Compound  Case  Theory  Remark  E_seg at the most stable site (reference: most stable site in bulk Rh, negative = bound) [eV]
B-doped Σ7 (321)[-111] symmetric tilt grain boundary of fcc Rh  GB solute coverage = 1.23 atoms nm⁻²  DFT-r2SCAN  this method missed its lab check  -1.07